{"compound": "C₂F₃I → CF₂CI + F (gas phase)", "system": "parent molecule: trifluoroiodoethylene", "method": "B2GP-PLYP-D3(BJ)//ωB97X-D3(BJ)", "remark": "not checked against measurements", "energy required to break the bond at T = 0 K [eV]": 4.83}
{"compound": "gas-phase dissociation nOctSH → CH3CH2CH2CH2CH2CH2CH2CH2S + H", "system": "parent molecule: 1-octanethiol", "method": "B2GP-PLYP-D3(BJ)//ωB97X-D3(BJ)", "remark": "not checked against measurements", "energy required to break the bond at T = 0 K [eV]": 3.55}
{"compound": "gas-phase dissociation Y(OMe)3 → Y(OMe)2 + OCH3", "method": "r²SCAN-D4//ωB97X-D3(BJ)", "remark": "not checked against measurements", "energy required to break the bond at T = 0 K [eV]": 4.49}
{"compound": "ZnH(NH₂) → Zn(NH₂) + H (gas phase)", "method": "r²SCAN-D4//ωB97X-D3(BJ)", "remark": "not checked against measurements", "energy required to break the bond at T = 0 K [eV]": 3.40}
{"compound": "RuOCl → RuCl + O (gas phase)", "method": "PBE0-D3(BJ)//ωB97X-D3(BJ)", "remark": "not checked against measurements; a ground state's spin is unsure", "energy required to break the bond at T = 0 K [eV]": 4.59}
{"compound": "unimolecular gas-phase decomposition of CH₂(SiCl₃)₂ to SiCl₃CH₂ + SiCl₃", "system": "parent molecule: bis(trichlorosilyl)methane", "method": "r²SCAN-D4//ωB97X-D3(BJ)", "remark": "not checked against measurements", "energy required to break the bond at T = 0 K [eV]": 3.59}
{"compound": "SiH₃(NC₄H₈) → SiH₂(NC₄H₈) + H (gas phase)", "system": "ligand: pyrrolidino", "method": "B2GP-PLYP-D3(BJ)//ωB97X-D3(BJ)", "remark": "not checked against measurements", "energy required to break the bond at T = 0 K [eV]": 3.68}
{"compound": "WF₃Cl₂ → WF₃Cl + Cl (gas phase)", "method": "B2GP-PLYP-D3(BJ)//ωB97X-D3(BJ)", "remark": "not checked against measurements; a ground state's spin is unsure", "energy required to break the bond at T = 0 K [eV]": 3.42}
{"compound": "gas-phase dissociation SiH3(hfac) → SiH3 + hfac", "system": "hfac: hexafluoroacetylacetonato", "method": "B2GP-PLYP-D3(BJ)//ωB97X-D3(BJ)", "remark": "not checked against measurements", "energy required to break the bond at T = 0 K [eV]": 4.28}
{"compound": "reaction BeS(g) → Be(g) + S(g)", "method": "ωB97M-V//ωB97X-D3(BJ)", "remark": "not checked against measurements", "energy required to break the bond at T = 0 K [eV]": 3.31}
{"compound": "BH₂F → BH₂ + F (gas phase)", "method": "B2GP-PLYP-D3(BJ)//ωB97X-D3(BJ)", "remark": "not checked against measurements", "energy required to break the bond at T = 0 K [eV]": 7.21}
{"compound": "gas-phase dissociation Ta(SiMe3)Cl4 → Ta(SiMe3)Cl3 + Cl", "method": "PBE0-D3(BJ)//ωB97X-D3(BJ)", "remark": "not checked against measurements", "energy required to break the bond at T = 0 K [eV]": 3.92}